First-principles data

We ran GLLB-SC on cubic SiGe3C4 (P-43m) (+3% biaxial strain parallel to (111), zero out-of-plane strain) and found that its calculated electronic band gap is 2.6 eV.

When a 2D form of Sb2Se2Te (in-plane strain: -1.5%, biaxial) is calculated with LDA, the lowest optical phonon frequency at Γ (imaginary shown as negative) is 51.64 cm^-1.

When orthorhombic TaWMo2Se8 (Pmm2) (+1.2% (010) biaxial strain) is calculated with PBE+D3(BJ), the largest W–ligand distance in the first coordination shell is 2.548 Å and the strain component in the direction normal to (010) is -0.429 %.

We ran PBEsol on a sheet of ZrTiSeS3O2 (+1% biaxial strain in its plane) (remark: doubtful) and found that its VBM depth below vacuum is 5.3 eV.

We ran PBEsol on rhombohedral Zn2SeTe (R3m) and found that its lowest optical phonon frequency at Γ (imaginary shown as negative) is 45.92 cm^-1.

We ran AM05 on rock-salt ZrC (Fm-3m) (remark: without LO-TO splitting) and found that its highest Γ-point phonon frequency is 442 cm^-1. When it is measured, the zone-centre TO phonon is 13 THz, or 434 cm⁻¹ (zone-centre optical mode, TO and LO not distinguished).

When monoclinic LiSbSe2 (Cm) is calculated with HSE06@PBE, the calculated electronic band gap is 0.2 eV.

We ran PET-OMat-S+D3(BJ) (machine-learned potential) on tetragonal Mg4SSeTe2 (P-42m) and found that its lowest optical phonon frequency at Γ (imaginary shown as negative) is 51.17 cm^-1.

We ran PET-OMat-S (machine-learned potential) on trigonal IrNi3Cu2Al4 (P3m1) and found that its VRH shear modulus G is 46.97 GPa, its Young's modulus (Voigt–Reuss–Hill average) is 126.8 GPa, its c11 is 206.2 GPa, its c12 is 123.0 GPa, its c13 is 84.77 GPa and its c33 is 271.8 GPa.

When cubic CsRbLiInCl6 (F-43m) is calculated with PET-MAD-S 1.6 (machine-learned potential), the cell volume per atom is 27 Å^3/atom.

We ran PBE+D3(BJ) on trigonal Mo3ReS5Se3 (P3m1) (-1.6% (0001) biaxial strain) and found that its a is 3.160 Å, its lattice constant c is 24.54 Å, its mass density is 6.817 g/cm3, its nearest-neighbor distance averaged over all atoms is 2.424 Å, its minimum first-shell distance around S is 2.391 Å and its largest S–ligand distance in the first coordination shell is 2.399 Å.

We ran PBEsol on tetragonal SrSe2 (I4/mmm) and found that its cell volume per atom is 29 Å^3/atom.

When tetragonal BaAu3Ga4 (P4/mmm) is calculated with r2SCAN, the electronic density of states near the Fermi level (within about 0.2 eV) is 0.402 states/eV per atom.

When Cs2ZrF4Br2 (P4/mmm) (+2% uniaxial strain along [001]) is calculated with SCAN (remark: doubtful: it includes the strain energy of another functional's geometry), the total energy per atom referenced to zero strain is 3.410 meV atom⁻¹.

We ran PBE0@PBE on orthorhombic SnF2 and found that its calculated electronic band gap is 4.8 eV.

We ran PBEsol on rhombohedral Co2Ni2Al3 (R-3m) (+2.4% (0001) biaxial strain) and found that its electronic density of states near the Fermi level (within about 0.2 eV) is 1.030 states/eV per atom.